First-principles data

[rev-vdW-DF2] CH3CH(CH3)OH on Ru(0001) + 3.1 Me-amd/nm² precoverage, 1.59 nm² cell, Me-amd: N,N'-dimethylacetamidinate: longest C–C bond in the adsorbed species = 1.53 Å, C–O bond length in the adsorbate = 1.44 Å